DFT results

| Compound | Case | Functional | Remark | ¹⁷O quadrupolar coupling constant C_Q [MHz] | Quadrupolar asymmetry parameter η_Q |
|---|---|---|---|---|---|
| amorphous InGaZnO4 | O atom (bonded to 1 In, 1 Ga and 2 Zn; 3.95 Å from the defect) at an O vacancy holding one H (charge +1; as H on metal; the missing O was bonded to 1 In, 1 Ga and 2 Zn; nearest metals Ga at 1.9 Å, Zn at 2.3 Å, Zn at 2.4 Å, In at 2.5 Å and Zn at 3.2 Å) | DFT-r2SCAN | such values missed their lab check; a learned potential made the glass; the sign means little, as η is near 1 | 3.13 | 0.90 |